Computed values

[PBE] Rb2Mn3Se4 (Ibam): energy of formation = -0.83 eV per atom
[r2SCAN] Nb2Ir2GaAs (P-4m2): energy of formation = -0.70 eV per atom
[r2SCAN] TiFeCo2 (Fm-3m): energy of formation = -0.31 eV per atom
[PBE] ReIr (Pmma): energy of formation = -0.29 eV per atom
[r2SCAN] Cu3MoO6 (P1): energy of formation = -1.21 eV per atom
[r2SCAN+rVV10] TlLaHf2S6 (Pmc2_1): energy of formation = -1.78 eV per atom
[r2SCAN] cobalt oxide hydroxide (Pmn2_1): energy of formation = -1.23 eV per atom
[r2SCAN+U] BaLuFe4O7 (P1): energy of formation = -2.22 eV per atom
[r2SCAN] NaTaSe2 (P6_3/mmc): energy of formation = -1.08 eV per atom
[PBE] Ti2FeNiSb2 (R3m), non-spin-polarized: energy of formation = -0.58 eV per atom
[r2SCAN] NaCo3S4 (P-3m1): energy of formation = -0.66 eV per atom
[r2SCAN+U] NiPdF4 (P-42_1m): energy of formation = -1.85 eV per atom
[PBE] ZrFeSb (Pnma): energy of formation = -0.44 eV per atom
[r2SCAN+U] LiMg6CrO8 (P4/mmm): energy of formation = -2.85 eV per atom
[r2SCAN] orthorhombic perovskite strontium stannate (Pnma): energy of formation = -2.48 eV per atom
[r2SCAN+U+rVV10] CaMnInO4 (P2_1): energy of formation = -2.38 eV per atom
[r2SCAN+D4] (C2H8N)2(Br2)Br2 (Pmna): energy of formation = -0.31 eV per atom
[HSEsol] Li5Te2Br (Imm2): energy of formation = -1.22 eV per atom
[PBE] LiTi4Sn3 (P-6c2): energy of formation = -0.31 eV per atom
[r2SCAN+rVV10] Yb3O4Br (Cmcm): energy of formation = -3.28 eV per atom
[r2SCAN+U] Cs4Co3FeO8 (Cm): energy of formation = -1.49 eV per atom
[r2SCAN+U] Li3FePtO5 (P2_1/m): energy of formation = -1.67 eV per atom
[HSE06] SrCaBr2F2 (Pmma): energy of formation = -3.19 eV per atom
[PBE] bismuth telluride (Fddd): energy of formation = -0.08 eV per atom [experiment: Bi2Te3 (R-3m): formation enthalpy -77.4 kJ/mol (298 K)]